First-principles data

Within LDA, a (100)-oriented Pt$_{2}$CuAl surface [I4/mmm] (8.0-Å-thick slab) (remark: doubtful: it includes the strain energy of another functional's geometry) is found to have a surface energy of 2.32 J/m².

Within HISS, the (110) surface of AuCu4 [I4/m] (16.5 Å film) (remark: doubtful: it includes the strain energy of another functional's geometry) is found to have a surface energy of 1.42 J/m². Experimentally, Cu0.8Au0.2 (alloy) has a mean surface energy of 1.16 J/m² (1123 K).

a (100)-oriented TiRhCu$_{2}$ surface [I4/mmm] (7.1-Å-thick slab) was studied in LDA (VWN) (remark: doubtful: it includes the strain energy of another functional's geometry), where its surface energy equals 2.50 J/m².

a (100)-oriented BaGeO$_{3}$ surface [P2$_{1}$2$_{1}$2$_{1}$] (6.8-Å-thick slab) was studied in r2SCAN, where its surface energy equals 0.68 J/m².

Within EAM (force field), a (0001)-oriented Pt$_{7}$Ag$_{2}$ surface [P-31m] (13.8-Å-thick slab) is found to have a surface energy of 2.57 J/m².

a (110)-oriented Zr$_{4}$TiN$_{5}$ surface [I4/m] (10.0-Å-thick slab) was studied in PBEsol, where its surface energy equals 2.40 J/m².

a (001)-oriented NiSeS surface [P2$_{1}$3] (14.2-Å-thick slab) was studied in r2SCAN, where its surface energy equals 0.30 J/m².

a (11-20)-oriented Zr$_{3}$C$_{2}$ surface [R-3m] (6.6-Å-thick slab) was studied in LDA (remark: doubtful: it includes the strain energy of another functional's geometry), where its surface energy equals 2.92 J/m².

Within optB86b-vdW, a (100)-oriented In$_{5}$P$_{3}$As$_{2}$ surface [C2] (18.8-Å-thick slab) (remark: doubtful: it includes the strain energy of another functional's geometry) is found to have a surface energy of 0.89 J/m².

Within MEAM (force field), a (100)-oriented MnNi$_{3}$ surface [I4/mmm] (7.0-Å-thick slab) (remark: not the ground state) is found to have a surface energy of 1.90 J/m².

Within LDA, the (110) surface of Sc5Ru4In [P4/mmm] (9.1 Å film) (remark: doubtful: it includes the strain energy of another functional's geometry) is found to have a surface energy of 2.10 J/m².

The (111) surface of CdO [Pm-3n] (7.2 Å film) was studied in N12, where its surface energy equals 0.54 J/m². Experimentally, CdO (Fm-3m) has a mean surface energy of 0.5 J/m² (rough surface enthalpy from heat of dissolution of powder, heat of solution calorimetry).

Within PBEsol, the (10-10) surface of TaN [P-62m] (12.0 Å film) is found to have a surface energy of 2.99 J/m².

The (100) surface of BeCd4Te5 [Imm2] (4.4 Å film) was studied in SevenNet-l3i5 (machine-learned potential), where its surface energy equals 0.15 J/m².

The (110) surface of Cs2KRhF6 [Fm-3m] (6.4 Å film) was studied in SevenNet-l3i5 (machine-learned potential), where its surface energy equals 0.28 J/m².

a (100)-oriented Sr$_{2}$Cu$_{2}$Zn surface [Immm] (6.3-Å-thick slab) was studied in r2SCAN, where its surface energy equals 0.75 J/m².

a (100)-oriented Sn$_{2}$HgBi$_{2}$ surface [P4/mbm] (12.9-Å-thick slab) was studied in HISS+SOC (remark: doubtful: it includes the strain energy of another functional's geometry), where its surface energy equals 0.27 J/m².

a (001)-oriented TbNiAl$_{2}$ surface [Cmcm] (3.4-Å-thick slab) was studied in HSE06 (remark: doubtful: it includes the strain energy of another functional's geometry), where its surface energy equals 1.73 J/m².

The (110) surface of WPd8 [I4/mmm] (11.6 Å film) was studied in SevenNet-0 (machine-learned potential), where its surface energy equals 1.25 J/m².

a (100)-oriented WRu$_{3}$ surface [I4/mmm] (7.6-Å-thick slab) was studied in PBEsol, where its surface energy equals 3.49 J/m².

Within PBEsol, a (11-20)-oriented Hf$_{2}$TiNbN$_{4}$ surface [R3m] (4.7-Å-thick slab) is found to have a surface energy of 2.88 J/m².

The (100) surface of LiMgBN2 [I-4m2] (7.6 Å film) was studied in LDA (remark: doubtful: it includes the strain energy of another functional's geometry), where its surface energy equals 0.82 J/m².

a (11-20)-oriented UHg$_{2}$ surface [P6/mmm] (7.6-Å-thick slab) was studied in r2SCAN (remark: doubtful: it includes the strain energy of another functional's geometry), where its surface energy equals 0.93 J/m².

The (110) surface of Au4Ag3Al [P4/mmm] (4.2 Å film) was studied in PBEsol, where its surface energy equals 1.11 J/m².